Relaxed structures from a DFT study of these cases:
- C on O's site with added H near the interface of amorphous HfO2 on amorphous In3GaZn2O8
- C on O's site near the interface of amorphous HfO2 on amorphous In3GaZn2O8

They can include metastable forms and reference structures, such as a clean host or a free molecule. Learned potentials proposed many of the starting structures, and made any amorphous part.

A periodic cell (CGa10HHf40In30O159Zn20, charge +4, net moment 1 μB), relaxed in r2SCAN:
261
Lattice="11 0 0 0 11 0 0 0 26.6804" pbc="T T T"
O 4.379 5.725 0.344
In 1.724 9.236 0.267
O 5.083 10.983 0.488
Ga 0.828 4.069 0.728
O 3.473 8.246 0.73
In 9.624 1.818 0.917
O 10.491 5.363 0.866
Zn 5.044 1.849 1.057
O 0.422 7.746 1.119
O 6.998 5.298 1.401
Zn 6.909 7.379 1.417
O 7.416 9.641 1.477
O 8.861 7.329 1.565
In 9.628 9.365 1.773
O 0.594 2.597 1.893
O 1.946 5.061 1.93
In 4.851 9.507 1.944
O 0.716 10.17 1.907
In 1.865 0.927 2.009
In 3.648 6.511 2.105
Zn 7.237 0.426 2.226
In 8.884 5.245 2.291
O 9.27 0.376 2.405
O 3.569 2.132 2.407
O 6.421 2.286 2.409
Zn 5.881 4.129 2.409
Ga 0.739 6.436 2.412
O 9.164 3.188 2.689
O 5.385 7.617 2.739
O 3.136 10.397 2.96
Zn 3.009 3.793 3.205
O 2.111 7.291 3.36
O 4.575 5.025 3.463
O 5.767 10.732 3.493
O 10.51 5.864 3.643
In 1.559 9.221 3.716
Zn 4.237 0.882 3.825
Zn 7.735 2.496 3.825
In 10.99 3.352 3.929
O 10.294 9.062 3.89
O 0.752 1.232 4.229
O 7.903 5.622 4.19
In 9.972 0.12 4.433
In 5.777 6.601 4.594
In 9.247 7.356 4.614
O 8.026 0.747 4.734
O 1.84 3.922 4.706
O 7.301 8.087 4.868
In 6.655 9.953 5.183
O 6.956 3.135 5.531
O 3.613 1.265 5.565
O 9.723 3.578 5.584
O 3.877 6.975 5.694
Ga 8.051 4.649 5.787
O 1.925 9.422 5.805
In 2.593 5.321 6.02
In 1.626 0.946 6.169
O 6.332 5.537 6.279
O 9.942 7.801 6.537
O 10.671 10.977 6.461
Ga 3.403 8.506 6.585
O 4.927 9.655 6.622
In 7.697 1.504 6.678
Zn 5.416 3.598 6.724
Zn 0.286 9.118 6.911
O 7.69 10.417 6.937
Ga 4.399 0.425 7.009
O 3.715 4.205 7.346
O 0.962 5.485 7.289
O 5.729 1.573 7.494
In 10.666 3.856 7.496
O 8.797 5.155 7.506
O 0.858 2.12 7.863
Ga 9.232 6.905 7.922
O 2.854 0.26 7.988
O 8.998 2.272 8.047
Zn 6.166 6.142 8.026
O 2.75 8.048 8.273
In 10.294 0.59 8.462
O 6.153 4.125 8.606
In 7.068 9.494 8.601
O 7.565 7.466 8.659
Zn 1.44 6.606 8.778
O 0.385 9.721 8.871
Zn 2.228 1.885 9.238
In 8.069 3.839 9.318
O 10.512 7.044 9.304
In 4.171 4.468 9.387
Zn 5.801 1.806 9.47
In 2.436 9.79 9.515
O 8.914 10.018 9.552
O 10.163 4.288 9.705
O 5.219 6.451 9.705
O 4.027 2.429 9.857
O 6.27 10.893 9.906
O 2.568 5.65 10.171
Ga 10.294 8.837 10.193
O 10.153 1.222 10.469
O 7.348 2.345 10.537
O 2.172 0.46 10.742
O 4.16 9.332 10.692
Ga 9.791 5.925 10.79
In 3.668 7.354 10.817
In 8.172 0.512 10.881
O 8.007 5.305 10.895
In 6.925 7.049 10.879
O 1.681 8.189 10.956
O 1.674 2.994 11.073
In 10.635 3.061 11.338
O 9.157 7.649 11.27
Ga 5.481 10.222 11.544
Zn 0.545 0.36 11.702
O 6.84 8.929 11.729
In 3.486 1.867 11.862
H 6.844 3.404 12.033
O 10.605 9.687 11.978
In 2.007 4.789 12.055
O 3.994 4.011 12.164
O 10.793 5.171 12.194
O 5.391 0.984 12.332
O 5.071 6.828 12.477
O 7.979 0.062 12.934
In 1.098 8.388 12.909
O 10.806 1.674 12.97
C 7.173 3.657 13.047
In 8.813 8.867 12.953
Ga 4.777 5.2 13.232
O 2.139 6.448 13.445
O 8.213 3.17 13.51
O 2.534 1 13.55
O 5.061 9.924 13.662
Zn 9.117 1.429 13.824
O 6.457 4.435 13.795
Zn 5.731 8.109 13.85
O 10.476 7.551 13.892
O 1.188 3.902 14.007
Hf 6.228 0.469 14.232
Hf 0.107 5.684 14.294
O 7.57 7.978 14.275
Zn 3.268 10.39 14.326
Hf 1.136 2.008 14.613
O 2.229 8.742 14.666
O 4.212 5.257 14.99
O 5.135 2.011 15.105
O 9.417 5.266 15.269
O 8.068 0.482 15.391
Hf 3.038 6.977 15.372
O 0.633 10.82 15.356
O 10.229 2.22 15.508
Zn 8.024 6.655 15.493
O 4.81 7.958 15.644
Zn 9.937 0.226 15.893
Hf 5.607 3.942 15.924
O 1.266 6.05 15.974
O 2.35 2.284 16.219
O 5.836 10.816 16.217
O 3.148 10.645 16.308
O 7.311 2.819 16.447
O 6.706 5.501 16.444
Hf 9.176 3.687 16.526
Hf 1.466 9.666 16.785
Hf 4.241 1.194 16.88
O 7.607 7.897 17.086
Hf 5.756 8.901 17.17
O 2.519 7.844 17.322
Hf 7.593 0.919 17.372
O 4.44 3.449 17.398
O 10.733 8.208 17.408
O 0.077 4.048 17.504
O 9.415 10.691 17.654
Hf 1.966 3.281 17.905
Hf 0.835 6.55 17.935
O 8.688 4.793 18.099
O 9.149 2.096 18.204
O 5.82 1.291 18.335
Hf 7.041 6.039 18.398
Hf 8.978 8.757 18.384
O 5.313 7.391 18.462
O 4.485 9.87 18.527
O 7.186 10.047 18.517
O 1.223 10.663 18.485
O 3.272 1.815 18.675
O 2.187 5.112 18.782
O 0.808 2.139 19.119
Hf 10.417 0.567 19.308
O 5.953 4.761 19.294
Hf 10.057 3.704 19.446
Hf 5.154 2.993 19.527
O 10.695 5.847 19.534
O 8.34 7.193 19.537
Hf 3.678 8.139 19.502
O 1.518 7.654 19.712
O 9.994 9.495 19.984
Hf 5.851 10.692 20.07
Hf 2.45 0.672 20.16
O 6.774 2.411 20.5
O 8.633 4.506 20.63
O 4.464 1.03 20.743
O 9.761 1.961 20.695
O 3.623 6.535 20.724
Hf 1.542 5.707 20.76
O 2.668 9.7 20.752
O 5.042 9.016 20.935
O 0.571 0.176 21.03
O 0.429 3.979 21.067
O 4.223 3.695 21.176
Hf 9.292 6.308 21.196
Hf 0.667 9.055 21.238
O 7.313 10.614 21.367
O 2.239 1.923 21.75
O 0.123 6.96 21.873
Hf 7.505 3.449 21.99
O 8.044 7.585 22.109
Hf 0.237 2.115 22.156
Hf 4.413 5.486 22.318
O 6.418 5.17 22.375
O 2.252 5.596 22.617
Hf 4.122 2.139 22.694
Hf 3.869 9.124 22.663
Hf 8.189 9.506 22.681
O 1.935 8.552 22.836
O 10.214 9.37 22.786
O 8.867 5.303 23.036
O 4.178 0.021 23.117
O 6.189 2.34 23.222
O 8.939 2.573 23.247
O 4.782 7.363 23.295
O 0.576 0.655 23.727
O 4.04 4.021 23.667
O 0.454 3.242 23.827
Hf 7.271 6.559 23.821
Hf 1.357 6.86 23.899
O 8.616 10.898 24.233
O 7.26 8.617 24.265
O 3.199 1.805 24.563
Hf 9.731 4.184 24.557
Hf 7.518 1.67 24.665
Hf 10.495 10.22 24.71
O 6.129 0.161 24.892
O 10.928 5.884 24.898
O 3.726 9.179 24.864
O 5.752 5.773 24.98
O 2.802 6.289 25.102
O 0.581 8.477 25.246
Hf 4.123 0.102 25.275
Hf 1.18 1.858 25.288
O 8.03 3.486 25.447
O 8.425 6.214 25.462
Hf 3.851 4.3 25.637
Hf 4.501 7.364 25.615
Hf 7.272 9.879 26.084
O 10.849 0.522 26.206
O 10.595 3.087 26.18
O 9.277 9.123 26.201
O 5.29 3.117 26.328
O 2.165 3.474 26.287
Zn 6.751 4.643 26.295
Hf 10.032 7.093 26.359
O 2.388 0.293 26.515
O 7.923 0.94 26.613
O 6.045 8.274 26.557

A periodic cell (CGa10HHf40In30O159Zn20, charge +4, net moment 1 μB), relaxed in r2SCAN:
261
Lattice="11 0 0 0 11 0 0 0 26.6804" pbc="T T T"
O 4.382 5.704 0.344
In 1.738 9.212 0.251
O 5.076 10.972 0.511
Ga 0.856 4.047 0.721
O 3.485 8.229 0.745
In 9.65 1.796 0.919
O 10.519 5.35 0.897
Zn 5.054 1.843 1.051
O 0.432 7.74 1.132
O 7.009 5.278 1.429
Zn 6.931 7.372 1.429
O 7.425 9.608 1.478
O 8.881 7.311 1.638
In 9.642 9.36 1.768
O 0.607 2.581 1.904
O 1.969 5.031 1.947
O 0.729 10.166 1.904
In 1.896 0.911 1.962
In 4.872 9.48 1.958
In 3.669 6.488 2.11
Zn 7.221 0.399 2.191
In 8.895 5.207 2.304
O 9.252 0.369 2.433
O 3.579 2.118 2.417
Zn 5.893 4.103 2.424
Ga 0.752 6.409 2.402
O 6.409 2.252 2.462
O 9.165 3.153 2.749
O 5.398 7.587 2.772
O 3.144 10.38 2.966
Zn 3.018 3.772 3.227
O 2.121 7.265 3.371
O 4.594 5 3.499
O 5.796 10.691 3.534
O 10.537 5.826 3.651
In 1.572 9.2 3.709
Zn 4.261 0.848 3.817
Zn 7.736 2.403 3.87
In 0.001 3.358 3.943
O 10.317 9.065 3.897
O 0.722 1.232 4.24
O 7.933 5.583 4.23
In 9.97 0.106 4.443
In 5.804 6.56 4.631
In 9.27 7.337 4.569
O 1.854 3.911 4.74
O 8.03 0.66 4.845
O 7.33 8.05 4.88
In 6.66 9.896 5.261
O 3.563 1.266 5.536
O 7.049 3.075 5.592
O 9.821 3.61 5.66
Ga 8.117 4.603 5.817
O 3.885 6.956 5.762
O 1.895 9.407 5.827
In 2.607 5.312 6.044
In 1.589 0.969 6.147
O 6.354 5.482 6.33
O 10.631 0.037 6.522
O 10.05 7.763 6.469
O 4.843 9.668 6.5
Ga 3.381 8.506 6.61
Zn 5.462 3.596 6.708
In 7.681 1.402 6.782
Ga 4.38 0.405 6.944
Zn 0.241 9.184 6.911
O 7.494 10.348 7.133
O 3.716 4.113 7.326
O 1.065 5.573 7.406
O 5.664 1.577 7.464
O 8.855 5.162 7.536
In 10.745 3.959 7.567
O 0.877 2.177 7.858
Ga 9.267 6.954 7.862
O 2.865 0.276 7.992
O 8.958 2.255 8.127
Zn 6.31 6.143 8.093
O 2.91 8.162 8.396
O 7.641 7.488 8.489
In 10.328 0.687 8.573
O 6.195 4 8.624
Zn 1.493 6.741 8.918
In 7.072 9.429 8.93
O 0.381 9.786 8.889
Zn 2.391 1.946 9.02
In 8.147 3.879 9.318
In 4.191 4.551 9.319
O 10.501 7.136 9.303
Zn 5.795 1.909 9.402
In 2.366 9.931 9.614
O 8.937 10.162 9.639
O 10.238 4.309 9.785
O 5.302 6.325 9.761
O 3.995 2.537 9.925
O 6.29 0.097 10.015
O 2.626 5.661 10.179
Ga 10.232 8.894 10.191
O 10.135 1.363 10.594
O 2.01 0.836 10.675
O 7.321 2.482 10.652
In 3.868 7.568 10.656
Ga 9.78 6.016 10.751
O 1.763 8.094 10.85
O 6.256 8.688 10.832
O 8.056 5.27 10.922
In 8.209 0.621 11.054
O 3.832 9.69 11.092
O 9.023 7.738 11.236
In 6.884 6.84 11.399
Ga 5.517 10.273 11.574
In 10.402 3.162 11.706
Zn 0.5 0.401 11.763
In 3.539 1.798 11.898
In 1.825 4.83 11.95
O 10.755 9.616 11.92
Zn 6.464 3.027 12.239
O 10.807 5.518 12.208
O 3.672 3.917 12.285
O 5.519 1.196 12.378
O 4.897 6.817 12.502
In 1.215 8.265 12.835
O 7.778 10.507 12.757
In 9.006 8.787 13.054
O 10.786 1.345 13.254
C 8.879 3.157 13.309
Ga 4.558 5.167 13.291
O 8.005 2.211 13.431
O 2.626 0.948 13.546
O 2.091 6.367 13.499
O 5.239 9.973 13.548
O 6.132 4.268 13.586
O 7.464 7.467 13.66
O 0.969 3.806 13.911
Zn 5.654 8.093 13.892
O 10.529 7.634 13.967
O 9.085 4.001 14.23
Hf 6.461 0.518 14.27
Hf 0.053 5.654 14.377
Zn 3.43 10.34 14.35
Hf 1.248 1.923 14.637
O 2.261 8.766 14.602
Zn 9.832 0.482 14.709
O 5.127 1.939 15.051
O 4.209 5.317 15.11
O 8.155 0.118 15.371
Zn 8.039 6.717 15.354
Hf 3.029 6.989 15.413
O 0.557 10.972 15.457
O 4.82 8.034 15.612
Hf 5.738 3.852 15.668
O 10.363 2.273 15.806
O 9.69 5.758 15.857
O 1.353 5.936 15.968
O 2.413 2.396 16.214
O 5.877 10.822 16.166
O 7.405 2.641 16.276
O 7.018 5.282 16.319
O 3.135 10.707 16.285
Hf 9.056 3.879 16.526
H 10.504 1.837 16.66
Hf 1.399 9.725 16.742
Hf 4.338 1.226 16.867
O 7.6 7.911 16.909
Hf 5.765 8.943 17.164
Hf 7.758 0.823 17.298
O 4.705 3.377 17.298
O 2.5 7.846 17.291
O 10.779 8.222 17.357
O 0.054 4.124 17.573
O 9.487 10.661 17.672
Hf 1.944 3.309 17.914
Hf 0.754 6.486 17.864
O 9.198 2.071 18.193
O 5.937 1.238 18.327
O 8.567 4.643 18.254
Hf 7.008 6.026 18.303
Hf 9.014 8.755 18.293
O 5.298 7.37 18.368
O 4.485 9.879 18.507
O 7.207 9.972 18.463
O 1.284 10.637 18.496
O 3.332 1.896 18.669
O 2.2 5.138 18.755
O 0.821 2.091 19.059
Hf 10.445 0.507 19.287
O 5.944 4.825 19.322
O 8.301 7.153 19.431
Hf 3.646 8.121 19.439
Hf 5.232 2.996 19.451
Hf 10.04 3.646 19.457
O 10.665 5.841 19.531
O 1.499 7.637 19.686
O 10.014 9.402 19.956
Hf 5.894 10.678 20.029
Hf 2.5 0.643 20.098
O 6.82 2.437 20.489
O 4.506 0.998 20.712
O 9.805 1.906 20.698
O 8.725 4.472 20.749
Hf 1.53 5.708 20.723
O 3.622 6.544 20.693
O 2.698 9.663 20.724
O 5.069 8.997 20.89
O 0.618 0.134 21.007
O 0.505 3.927 21.014
O 4.282 3.661 21.145
Hf 9.271 6.332 21.148
Hf 0.69 9.024 21.205
O 7.357 10.622 21.331
O 2.282 1.881 21.707
O 0.11 6.936 21.871
Hf 7.488 3.446 22.005
Hf 0.297 2.085 22.113
O 8.01 7.598 22.071
Hf 4.419 5.455 22.255
O 6.428 5.171 22.384
O 2.264 5.586 22.584
Hf 3.9 9.091 22.612
Hf 4.151 2.11 22.655
Hf 8.203 9.507 22.659
O 1.958 8.52 22.816
O 10.22 9.364 22.775
O 8.88 5.364 23.086
O 4.213 10.986 23.103
O 6.195 2.311 23.242
O 8.918 2.579 23.266
O 4.808 7.339 23.282
O 4.05 4.005 23.636
O 0.603 0.631 23.716
O 0.458 3.215 23.805
Hf 7.274 6.564 23.814
Hf 1.366 6.835 23.871
O 8.625 10.891 24.246
O 7.285 8.619 24.262
O 3.216 1.779 24.54
Hf 9.742 4.166 24.534
Hf 7.527 1.67 24.685
Hf 10.509 10.208 24.691
O 6.143 0.148 24.919
O 10.94 5.868 24.913
O 3.735 9.156 24.862
O 5.765 5.756 24.989
O 2.814 6.268 25.086
O 0.59 8.46 25.24
Hf 4.138 0.077 25.257
Hf 1.196 1.85 25.264
O 8.065 3.476 25.486
O 8.407 6.243 25.513
Hf 3.883 4.282 25.609
Hf 4.505 7.345 25.604
Hf 7.291 9.849 26.074
O 10.862 0.518 26.195
O 10.624 3.084 26.183
O 9.3 9.109 26.22
O 5.321 3.106 26.329
O 2.198 3.453 26.282
Zn 6.786 4.661 26.299
Hf 10.045 7.069 26.36
O 2.4 0.275 26.509
O 7.932 0.923 26.647
O 6.055 8.252 26.561

A periodic cell (CGa10HHf40In30O159Zn20, charge -1), relaxed in r2SCAN:
261
Lattice="11 0 0 0 11 0 0 0 26.6804" pbc="T T T"
In 1.643 9.265 0.229
O 4.287 5.711 0.311
O 4.98 0.04 0.527
Ga 0.782 4.081 0.743
O 3.394 8.255 0.682
In 9.573 1.819 0.924
O 10.465 5.397 0.913
Zn 4.996 1.903 1.089
O 0.348 7.789 1.105
O 6.948 5.302 1.427
Zn 6.859 7.399 1.446
O 7.39 9.656 1.445
O 8.805 7.336 1.568
In 9.553 9.389 1.768
O 0.501 2.61 1.896
In 4.793 9.489 1.918
O 0.632 10.22 1.877
In 1.802 0.963 2.022
O 1.882 5.03 2.004
In 3.601 6.491 2.085
Zn 7.16 0.422 2.229
In 8.826 5.263 2.332
O 3.498 2.17 2.412
Ga 0.669 6.45 2.385
O 9.173 0.412 2.465
O 6.362 2.271 2.522
Zn 5.883 4.119 2.465
O 9.073 3.2 2.772
O 5.314 7.601 2.752
O 3.067 10.407 2.911
Zn 2.97 3.798 3.328
O 2.058 7.335 3.258
O 4.544 5.011 3.463
O 5.741 10.692 3.497
O 10.456 5.91 3.664
In 1.475 9.239 3.677
Zn 4.215 0.848 3.79
O 10.203 9.084 3.868
Zn 7.685 2.421 3.994
In 10.917 3.412 3.983
O 0.641 1.288 4.208
O 7.831 5.606 4.239
In 9.892 0.132 4.495
In 5.715 6.565 4.666
In 9.182 7.371 4.676
O 1.798 3.891 4.837
O 7.223 8.091 4.831
O 7.962 0.698 4.964
In 6.594 9.949 5.289
O 3.465 1.366 5.434
O 3.783 6.879 5.647
O 7.01 3.08 5.72
O 9.738 3.652 5.666
O 1.806 9.245 5.718
Ga 8.029 4.648 5.869
In 1.503 1.293 6.173
In 2.558 5.248 6.255
O 4.681 9.712 6.278
O 6.262 5.506 6.383
O 10.664 0.07 6.467
O 9.841 7.97 6.544
Ga 3.315 8.444 6.487
Ga 4.184 0.41 6.854
Zn 5.46 3.578 6.899
Zn 0.294 9.178 6.935
In 7.569 1.407 7.042
O 7.423 10.31 7.163
O 5.489 1.552 7.407
O 8.766 5.374 7.428
O 3.788 4.228 7.529
O 0.958 5.555 7.482
In 10.492 4.008 7.706
O 2.649 0.338 7.84
O 0.826 2.321 7.887
Ga 9.108 7.102 7.954
O 9.008 2.32 8.182
Zn 6.401 6.025 8.209
O 2.821 8.075 8.225
In 10.331 0.589 8.493
O 6.335 4.046 8.841
O 7.497 7.588 8.777
O 0.466 9.744 8.808
Zn 1.442 6.727 8.99
In 6.975 9.721 9.088
Zn 2.097 1.945 9.347
O 10.368 7.051 9.299
Zn 5.335 1.276 9.423
In 2.579 9.795 9.444
O 7.177 0.896 9.59
In 4.298 4.465 9.583
O 4.81 10.319 9.578
O 9.049 9.988 9.749
O 10.022 4.301 9.794
O 3.962 2.452 9.9
O 5.283 6.414 9.854
In 7.949 3.359 9.97
O 2.645 5.668 10.253
Ga 10.503 8.799 10.261
O 10.599 1.148 10.419
O 2.377 0.437 10.729
O 1.327 8.039 10.665
Ga 9.796 5.931 10.814
In 7.014 7.091 11.029
In 8.606 0.577 11.143
In 3.784 7.202 11.11
O 1.66 3.003 11.152
O 8.002 5.306 11.203
O 6.485 9.103 11.169
O 9.143 7.69 11.388
In 10.618 3.007 11.527
Ga 4.965 10.171 11.534
O 3.446 9.12 11.711
Zn 0.817 0.333 11.8
In 3.506 1.971 11.959
C 8.524 2.538 12.031
O 4.052 4.115 12.114
In 2.01 4.81 12.142
O 10.843 9.668 12.098
O 5.361 0.897 12.187
O 10.916 5.365 12.2
H 7.284 9.765 12.167
O 5.413 6.825 12.577
In 1.452 8.373 12.771
O 7.847 10.358 12.801
Zn 8.023 4.19 12.939
O 10.983 1.417 13.134
O 2.666 6.617 13.209
In 9.294 8.73 13.215
Ga 4.942 5.178 13.289
O 2.662 1.032 13.634
O 5.187 9.896 13.699
Zn 9.186 1.817 13.908
O 6.37 4.232 13.864
O 10.857 7.532 13.949
O 1.203 3.94 13.973
Zn 5.888 8.111 14.04
Hf 6.32 0.499 14.149
O 7.748 7.782 14.121
Hf 0.005 5.577 14.393
Zn 3.393 10.412 14.412
O 9.099 4.852 14.459
O 2.269 8.811 14.736
Hf 1.09 1.908 14.755
O 8.132 0.64 15.072
O 5.2 1.974 15.091
O 4.313 5.336 15.054
Hf 3.18 7.027 15.37
O 10.253 2.579 15.468
Zn 8.284 6.684 15.538
O 0.694 0.084 15.584
O 4.935 8.024 15.737
Hf 5.81 3.943 15.789
O 1.526 5.954 15.854
O 2.486 2.35 16.246
O 6.031 10.808 16.173
O 10.031 5.999 16.333
O 7.482 2.839 16.359
O 7 5.437 16.44
O 3.317 10.629 16.428
Hf 9.201 3.976 16.451
Hf 1.434 9.744 16.714
Hf 4.389 1.247 16.846
Hf 7.89 0.903 17.115
O 7.66 7.944 17.068
O 2.599 7.809 17.348
Hf 5.875 8.999 17.284
O 4.635 3.474 17.389
O 10.892 8.298 17.353
O 0.161 4.082 17.562
O 9.573 10.678 17.565
Hf 0.647 6.392 17.657
Hf 2.058 3.295 17.915
O 9.252 2.044 18.236
O 6.022 1.329 18.253
O 8.647 4.646 18.277
Hf 9.112 8.819 18.286
Hf 7.09 6.046 18.391
O 5.348 7.344 18.428
O 7.329 10.091 18.482
O 1.436 10.602 18.549
O 3.413 1.856 18.693
O 2.207 5.189 18.72
O 4.685 9.815 18.798
O 0.907 2.089 19.058
Hf 10.521 0.528 19.231
Hf 3.543 8.082 19.222
Hf 5.242 2.993 19.428
Hf 10.091 3.642 19.418
O 6.098 4.764 19.441
O 10.695 5.848 19.513
O 8.386 7.205 19.489
O 1.484 7.717 19.771
O 10.152 9.446 19.896
Hf 6.274 0.012 20.122
Hf 2.637 0.564 20.095
O 6.827 2.256 20.502
Hf 1.538 5.765 20.628
O 3.704 6.635 20.617
O 9.915 1.923 20.697
O 4.59 1.064 20.761
O 8.772 4.447 20.773
O 2.99 9.596 20.772
O 0.754 0.123 21.004
O 0.557 3.968 21.002
O 4.304 3.709 21.116
O 7.999 10.862 21.051
Hf 9.3 6.337 21.154
Hf 0.718 9.051 21.232
O 2.339 1.923 21.648
O 5.846 9.613 21.668
Hf 7.466 3.448 21.949
O 0.103 6.963 21.896
Hf 0.388 2.118 22.052
O 8.005 7.61 22.071
Hf 4.415 5.525 22.186
O 6.424 5.173 22.388
O 2.29 5.665 22.505
Hf 7.943 9.572 22.524
Hf 4.037 9.21 22.636
Hf 4.119 2.191 22.656
O 10.089 9.382 22.721
O 1.991 8.578 22.839
O 8.875 5.408 23.081
O 4.009 0.127 23.168
O 6.154 2.332 23.217
O 4.821 7.349 23.247
O 8.81 2.644 23.275
O 4.038 4.09 23.602
O 0.577 0.654 23.694
O 0.383 3.231 23.784
Hf 7.249 6.596 23.793
Hf 1.343 6.887 23.802
O 8.492 10.914 24.17
O 7.188 8.618 24.288
Hf 9.683 4.216 24.532
O 3.181 1.943 24.608
Hf 10.396 10.225 24.575
Hf 7.466 1.711 24.679
O 3.808 9.216 24.824
O 6.057 0.2 24.919
O 10.927 5.904 24.903
O 5.752 5.806 25.008
O 2.787 6.303 25.027
O 0.524 8.509 25.198
Hf 4.054 0.17 25.277
Hf 1.098 1.882 25.264
O 8.016 3.505 25.508
O 8.388 6.233 25.487
Hf 3.801 4.277 25.572
Hf 4.468 7.364 25.573
Hf 7.224 9.867 26.039
O 10.739 0.554 26.129
O 10.554 3.122 26.183
O 9.229 9.137 26.167
O 5.264 3.135 26.329
O 2.1 3.518 26.28
Zn 6.719 4.681 26.304
Hf 9.998 7.115 26.321
O 2.298 0.317 26.483
O 7.872 0.949 26.623
O 5.962 8.306 26.612
